Computed values

At the r²SCAN+rVV10 level, I4/mcm Ni2B(101) on P63/mmc InGaO3(10-10) shows a closest atomic contact across the interface of 1.45 Å and an interface dipole potential step ΔV of 0.42 eV.